First-principles data

Formula  System  Functional  Remark  Result
cubic In2O3 (Ia-3) doped with 1.9×10²¹ cm⁻³ H (4.17% of the O sites)  periodic charge-neutral doping, pristine r2SCAN lattice constants, SOC not included  DFT (r2SCAN)  the same calculation in HSE06 missed its lab check  optical effective mass of electrons m*_opt 0.557 m_e; bare plasma energy 2.17 eV
planar-constrained hexagonal h-Al0.67Sc0.33N with 2.08% of the cations replaced by Mg and 2.08% by Hf  0 GPa, Al30Sc16HfMgN48 quasirandom supercell, single configuration  r²SCAN+rVV10  -  volume per cation site 22.07 Å3; lattice parameter ratio c/a 1.249
Gd–Ce co-doped polar o-phase Hf0.5Zr0.5O2 (Pca2_1) with Gd on 6.25% and Ce on 3.12% of cation sites, compensated by vacancies on 1.56% of O sites  zero stress, single Zr15Hf14Gd2CeO63 SQS, single domain, axis 1 ∥ long axis, axis 3 ∥ P (fluorite reference)  DFT-LDA  not checked against measurements  piezo coefficient d33 -3.1 pm/V; piezo coefficient d31 0.6 pm/V; piezo coefficient d32 -3.1 pm/V; piezo coefficient d15 -0.3 pm/V; piezo coefficient d24 9.4 pm/V; effective piezoelectric coefficient d33,f of a clamped film along c -4.03 pm/V
yttrium-doped ZrO2 in the polar Pca2_1 phase, Y on 6.25% of cation sites with compensating V_O on 1.56% of O sites  (111)-oriented film at +2% epitaxial strain, biaxial, one Zr30Y2O63 special quasirandom structure, uniform switching through the Pbcm phase, oxygen ions passing through the cation planes  r²SCAN+rVV10  this method missed its lab check; real films switch at far lower fields  Ec,int from the path's maximum slope, forward direction 16.6 MV/cm; Ec (intrinsic, max. path slope, backward) 15.5 MV/cm